Computed values

| crystal | system | theory | remark | oxygen-17 quadrupolar coupling C_Q [MHz] | electric-field-gradient (EFG) asymmetry η |
|---|---|---|---|---|---|
| low-density a-InGaZnO4 model with ρ = 4.75 g·cm⁻³ | O atom (bonded to 2 In and 2 Zn; 3.48 Å from the defect) at an O vacancy (charge +2; the missing O was bonded to 3 In and 1 Ga; nearest metals In at 2.0 Å, Ga at 2.2 Å, In at 2.4 Å, In at 2.8 Å and Zn at 3.5 Å) | r2SCAN | such values missed their lab check; a learned potential made the glass | 3.18 | 0.01 |